{"formula": "CF2O* → CFO* + F* on Ir(111)", "xc": "rev-vdW-DF2", "C-F bond length in the transition state (breaking bond) [Å]": 1.47, "ν_imag of the transition state (magnitude, slab frozen) [cm^-1]": 51, "net Bader charge of the adsorbate at the transition state [e]": -0.67, "ZPE correction to E_a,fwd [eV]": -0.02}
{"formula": "CFO* → CO* + F* on Mo(110)", "xc": "rev-vdW-DF2", "C-F bond length in the transition state (breaking bond) [Å]": 1.61, "ν_imag of the transition state (magnitude, slab frozen) [cm^-1]": 239, "net Bader charge of the adsorbate at the transition state [e]": -1.25, "ZPE correction to E_a,fwd [eV]": -0.03}
{"formula": "CFO* → CO* + F* on Rh(211)", "xc": "rev-vdW-DF2", "remark": "the saddle is mainly another motion than the bond's breaking", "C-F bond length in the transition state (breaking bond) [Å]": 1.42, "ν_imag of the transition state (magnitude, slab frozen) [cm^-1]": 57, "net Bader charge of the adsorbate at the transition state [e]": -0.37, "ZPE correction to E_a,fwd [eV]": -0.02}
{"formula": "the reaction CCCHCCF2* → CCCHCCF* + F* on Al-terminated θ-CuAl2(001)", "xc": "rev-vdW-DF2", "C-F bond length in the transition state (breaking bond) [Å]": 1.62, "ν_imag of the transition state (magnitude, slab frozen) [cm^-1]": 169, "net Bader charge of the adsorbate at the transition state [e]": -4.30, "ZPE correction to E_a,fwd [eV]": -0.03}
{"formula": "the reaction CH3F* → CH3* + F* on Si-terminated hexagonal MoSi2(10-11)", "xc": "rev-vdW-DF2", "C-F bond length in the transition state (breaking bond) [Å]": 1.87, "ν_imag of the transition state (magnitude, slab frozen) [cm^-1]": 535, "net Bader charge of the adsorbate at the transition state [e]": -0.39, "ZPE correction to E_a,fwd [eV]": -0.09}
{"formula": "CH3F* → CH3* + F* on the Si-terminated Mo3Si(110) surface", "xc": "rev-vdW-DF2", "remark": "a structure isn't fully relaxed", "C-F bond length in the transition state (breaking bond) [Å]": 1.96, "ν_imag of the transition state (magnitude, slab frozen) [cm^-1]": 313, "net Bader charge of the adsorbate at the transition state [e]": -0.53, "ZPE correction to E_a,fwd [eV]": -0.12}
{"formula": "CF2O* → CFO* + F* on W(110)", "xc": "rev-vdW-DF2", "remark": "the saddle is mainly another motion than the bond's breaking", "C-F bond length in the transition state (breaking bond) [Å]": 1.39, "ν_imag of the transition state (magnitude, slab frozen) [cm^-1]": 49, "net Bader charge of the adsorbate at the transition state [e]": -1.04, "ZPE correction to E_a,fwd [eV]": 0.02}
{"formula": "decomposition CH3F* → CH3* + F* over Ni-terminated δ-Ni2Si(100), indexed with b < a < c", "xc": "rev-vdW-DF2", "C-F bond length in the transition state (breaking bond) [Å]": 1.93, "ν_imag of the transition state (magnitude, slab frozen) [cm^-1]": 522, "net Bader charge of the adsorbate at the transition state [e]": -0.32, "ZPE correction to E_a,fwd [eV]": -0.11}
{"formula": "CF3CO* → CF2CO* + F* on Ru(0001)", "xc": "rev-vdW-DF2", "C-F bond length in the transition state (breaking bond) [Å]": 2.00, "ν_imag of the transition state (magnitude, slab frozen) [cm^-1]": 294, "net Bader charge of the adsorbate at the transition state [e]": -1.05, "ZPE correction to E_a,fwd [eV]": -0.05}